First-principles data

compound; symmetry; method; real part of the dielectric constant at a wavelength of 633 nm; dielectric loss factor ε″ at 633 nm wavelength
La5Ag3; P63/mcm; r2SCAN meta-GGA; -12; 16
Ca3Pd4Al7; C2/m; r2SCAN meta-GGA; -12; 18